First-principles data

When Cs2PtAs2 (space group Cmcm) is calculated with HSE06 hybrid DFT, the calculated lowest direct bandgap is 1.97 eV.
When calcium dichloride (space group P-62m) is calculated with r2SCAN+rVV10, the mass density is 2.77 g cm⁻³, the energy relative to competing phases is 47 meV/atom and the cohesive energy (E_coh) is 4.37 eV/atom. Experimentally, CaCl2 (Pnnm) has a density of 2.15 g/cm³ (given as specific gravity) and a cohesive energy of 4.17 eV per atom (heats of formation).